Computed values

Compound, Space group, System, Method, Volume [Å³ per atom]
LaLuH4, P4/mmm, 1 + 1 superlattice, LAK, 13.0
CoNi3Ga4Ge4, I-42m, -1.2% uniaxial strain along [110], r2SCAN+rVV10, 14.1
Co2SbAsS2, P21, +1% uniaxial strain along [001], HSE, 15.5
CsRbTlInO4, P2/m, -, r²SCAN, 16.9